First-principles data

A neutral In vacancy (site 2 of 3) in Sc2In3Ga3N8 (Cm) (32-atom cell, from the pure elements) was studied in r²SCAN, where its formation energy E_f equals 6.0 eV.
Neutral Va(Sr) in Hf₂N₃Sr (Immm, #71) (30-atom cell, from the pure elements) was studied in PBEsol, where its formation energy E_f equals 2.0 eV.
Within PET-OMat-S (machine-learned potential), neutral Va(Cu) in As₄Ca₃Cu₂Ni₂ (P-3m1, #164) (33-atom cell, from the pure elements) is found to have a formation energy E_f of 0.3 eV.
Within PBEsol, a neutral O vacancy (next to 2 Ge and 1 Mg) in Mg4Sn3Ge3O16 (P3m1) (26-atom cell, from the pure elements) is found to have a formation energy E_f of 4.1 eV.
Neutral Wᵢ in Ba₂La₂O₁₂W₂Zn (R-3, #148) (38-atom cell, from the pure elements) was studied in PBEsol (remark: doubtful: the cell isn't fully relaxed), where its formation energy E_f equals 5.4 eV.
Neutral Cuᵢ in ordered InGaS₁.₅Se₁.₅ (R3, #146) (40-atom cell, from the pure elements) was studied in PBEsol (remark: doubtful), where its formation energy E_f equals 0.5 eV.
Neutral Va(Ga) (site 5 of 5) in Ag₃Ga₉Sr (P-1, #2) (26-atom cell, from the pure elements) was studied in r²SCAN, where its formation energy E_f equals 0.1 eV.
Within HSE06, neutral Ti(Ge) (next to 2 Ge and 8 Mo) in ordered TiMo₄Ge₁.₅Si₁.₅ (P1, #1) (32-atom cell, from the pure elements) (remark: doubtful: it includes the strain energy of another functional's geometry) is found to have a formation energy E_f of 0.7 eV.
Neutral Cuᵢ in AlGaIn₄N₆ (R3, #146) (24-atom cell, from the pure elements) was studied in PBEsol, where its formation energy E_f equals 3.4 eV.
Neutral Ag(Ni) (site 3 of 3) in AgAl₈Ni₆Pt (Cmmm, #65) (32-atom cell, from the pure elements) was studied in AM05 (remark: doubtful: it includes the strain energy of another functional's geometry), where its formation energy E_f equals 1.5 eV.
Neutral Va(Te) in ordered Mg₀.₅Cd₀.₅S₀.₇₅Te₀.₂₅ (Cmmm, #65) (32-atom cell, from the pure elements) was studied in PBEsol, where its formation energy E_f equals 1.1 eV.
Neutral Va(Ta) (site 2 of 2) in ordered HfTaSe₃.₅Te₀.₅ (Pm, #6) (24-atom cell, from the pure elements) was studied in PET-OMAD-S (machine-learned potential) (remark: doubtful: it includes the strain energy of another functional's geometry), where its formation energy E_f equals 3.1 eV.
Neutral Va(Mg) (site 6 of 7) in ordered Mg₀.₈₇₅Zn₀.₁₂₅O (Cm, #8) (32-atom cell, from the pure elements) was studied in PBEsol, where its formation energy E_f equals 8.5 eV.
Neutral Zn(Rh) (next to 4 Rh, 4 W and 4 Zn) in Rh₃W₂Zn (P4/mmm, #123) (24-atom cell, from the pure elements) was studied in r2SCAN+SOC (remark: doubtful: it includes the strain energy of another functional's geometry), where its formation energy E_f equals 0.8 eV.
Within r²SCAN, neutral Va(Te) (2-fold site) in As₂Te₅ (C2/m, #12) (35-atom cell, As-rich) (remark: doubtful: it includes the strain energy of another functional's geometry) is found to have a formation energy E_f of 0.6 eV.
Neutral Va(In) (next to 4 P) in In₅N₂P₂Sb (I-4m2, #119) (30-atom cell, from the pure elements) was studied in LDA (remark: doubtful: it includes the strain energy of another functional's geometry), where its formation energy E_f equals 3.0 eV.
Neutral Zn(Cd) (site 1 of 2) in Cd₂MgS₆Zn₃ (Cm, #8) (36-atom cell, from the pure elements) was studied in r²SCAN, where its formation energy E_f equals -0.4 eV.
Neutral Oᵢ in Ta₂V₃W (R-3m, #166) (24-atom cell, from the pure elements) was studied in PBEsol, where its formation energy E_f equals -2.2 eV.
Within PET-OMAD-S (machine-learned potential), neutral Va(Sb) (next to 1 Al, 1 Ga and 2 In) in Al₂GaIn₃Sb₆ (P2, #3) (24-atom cell, from the pure elements) is found to have a formation energy E_f of 2.3 eV.
Within PBEsol, a neutral Zr vacancy (site 2 of 3) in Zr3TiAs4 (P3m1) (32-atom cell, from the pure elements) (remark: doubtful) is found to have a formation energy E_f of 3.2 eV.
Neutral Va(O) (next to 2 In and 1 W) in GaInO₆W (P-42₁m, #113) (36-atom cell, from the pure elements) was studied in PBEsol, where its formation energy E_f equals 3.6 eV.
Neutral Sn(Pt) in PtS₄Sn (P3m1, #156) (24-atom cell, from the pure elements) was studied in rev-vdW-DF2, where its formation energy E_f equals -0.4 eV.
Within PET-OMat-S (machine-learned potential), neutral Va(Si) in Ge₂Ni₂Pd₄Si (Amm2, #38) (36-atom cell, from the pure elements) is found to have a formation energy E_f of 3.0 eV.
Within r²SCAN, neutral Va(Pd) (next to 8 Pd, 2 Pt and 2 V) in Pd₆Pt₂V (Fmmm, #69) (27-atom cell, from the pure elements) is found to have a formation energy E_f of 1.2 eV.
A neutral Ag-on-As antisite in Ca3Ag3As2Sb (P31m) (27-atom cell, from the pure elements) was studied in PBEsol, where its formation energy E_f equals 2.7 eV.
A neutral Cu interstitial in Mn2GeI6 (P-31m) (27-atom cell, from the pure elements) was studied in LDA (remark: not the ground state; doubtful: it includes the strain energy of another functional's geometry), where its formation energy E_f equals 1.5 eV.
Within PBEsol, neutral Va(Sr) (5-fold site) in FO₃ScSr₂ (P4/nmm, #129) (28-atom cell, from the pure elements) is found to have a formation energy E_f of 8.5 eV.
Neutral Va(Pb) in CdPb₂Se₄Sn (R-3m, #166) (32-atom cell, from the pure elements) was studied in HSE06 (remark: doubtful: it includes the strain energy of another functional's geometry), where its formation energy E_f equals 1.3 eV.
Neutral Al(Sb) in ordered AlP₀.₈Sb₀.₂ (I-4, #82) (40-atom cell, from the pure elements) was studied in r²SCAN, where its formation energy E_f equals 3.3 eV.
Neutral Pt(Mg) (next to 8 Mg and 2 Pt) in Mg₁₁PtSr (P-1, #2) (26-atom cell, from the pure elements) was studied in LAK (remark: doubtful: it includes the strain energy of another functional's geometry), where its formation energy E_f equals -1.7 eV.
Neutral Va(Sr) in Ni₃Si₂Sr (P6₃/mmc, #194) (36-atom cell, from the pure elements) was studied in HSE06 (remark: doubtful: it includes the strain energy of another functional's geometry), where its formation energy E_f equals 3.1 eV.
Within PBEsol, neutral Heᵢ in ordered V₂Ge₀.₅Si₀.₅N (P-6m2, #187) (32-atom cell, from the pure elements) is found to have a formation energy E_f of 4.6 eV.